{"formula": "initially bare amorphous HfO2 surface with O replaced by 2 Cl (0.8 per nm²)", "case": "recoil ejection of Hf from the surface, Hf launched straight out along the surface normal, 5×Hf-O + 1×Hf-Cl bonds, 1.50 Å under the highest atom, A = 1.19 nm², T = 0 K", "xc": "r²SCAN molecular dynamics", "remark": "not checked against measurements; a learned potential made the glass", "outward kinetic energy left to the HfClO2 once it has escaped (estimated after a recoil of 18.69 eV) [eV]": 0.09, "outward kinetic energy left to the HfClO2 once it has escaped (estimated after a recoil of 20.29 eV) [eV]": 2.10, "outward kinetic energy left to the HfClO2 once it has escaped (estimated after a recoil of 33.82 eV) [eV]": 14.71}